First-principles data

DFT-PBEsol run on tetragonal Ca4Zr3TiO12 [No. 123], pressure: 2 GPa finished: effective mass of electrons = 0.68 m_0
DFT-r2SCAN run on monoclinic Li2HgGeS3Se [No. 8] finished: effective mass of electrons = 0.21 m_0
DFT-r2SCAN run on monoclinic AlGaS2Se [No. 8] (remark: doubtful) finished: effective mass of electrons = 0.29 m_0
PBEsol+D3 run on monoclinic HgN4H8Cl2 [No. 12] finished: effective mass of electrons = 1.04 m_0
DFT (LDA) run on ilmenite-type zinc metastannate [No. 148], +0.5% uniaxial strain parallel to [0001] finished: effective mass of electrons = 0.18 m_0
DFT-PBEsol run on trigonal SrZrTeO6 [No. 149] finished: effective mass of electrons = 0.55 m_0
DFT-r2SCAN run on La3CuO6 [P2/m] (remark: doubtful) finished: effective mass of electrons = 2.12 m_0
DFT-r2SCAN run on rhombohedral Mg2LaTaO6 [No. 148] (remark: doubtful: two programs disagree under PBEsol) finished: effective mass of electrons = 1.57 m_0